Crystal	Symmetry	Case	Theory	Remark	Result
MoRuNi	P21/m	(010) surface, 6.3 Å film	DFT (PBEsol)	-	density of states within about 0.2 eV of the Fermi level 1.318 states/eV per atom
niobium iron germanide NbFeGe	#62	(001)-oriented surface, 10.5 Å thin film	vdW-DF	-	net moment 0.75 μB per atom
intermetallic NiCuAl (110)	#107	6.2 Å thin film	DFT (LDA)	-	density of states within about 0.2 eV of the Fermi level 0.427 states/eV per atom
CaBiO2I (110)	#63	15.7 Å thin film	DFT (PBEsol)	-	electron affinity 2.30 eV
ScPbIO6	P312	-	optB88-vdW	-	calculated widest gap near the Fermi level 1.865 eV; calculated gap between filled and empty levels 1.865 eV
ordered Zr0.5Ti0.5Se2	#10	point defect C(Se) (next to 1 Ti and 2 Zr), sublattice concentration 1/16	rVV10	-	substitution energy 3.52 eV
Mg3Ga2Si3N8	P-4	Ni substituting for Ga (site 1 of 2), 1 in 4	hybrid DFT (HSE06)	-	calculated widest gap near the Fermi level 2.502 eV; calculated gap between filled and empty levels 2.502 eV; net spin moment of the cell 3 μB; largest spin moment on one atom 1.864 μB
intermetallic LaZnIn	#157	point defect Ga(Zn) (next to 3 In and 6 La), sublattice concentration 1/9	r2SCAN+D3(BJ)-ATM	-	density of states within about 0.4 eV of the Fermi level 0.610 states/eV per atom
rubidium mercury bismuth bromide RbHgBiBr6	#149	(11-20)-oriented surface, 3.7 Å thin film	DFT (r2SCAN)	-	ionization potential 6.68 eV
SnGe4Si	#8	-	r2SCAN+D3(BJ)	-	hole mass (harmonic mean over directions) 0.061 m_e
intermetallic Ag3Sn	#221	-	OFR2	doubtful	density of states within about 0.4 eV of the Fermi level 0.286 states/eV per atom
lanthanum cobalt palladium carbide La2CoPdC	#123	point defect Pd(Co)^0, cell size N_atoms = 30	SOGGA	-	density of states within about 0.4 eV of the Fermi level 0.540 states/eV per atom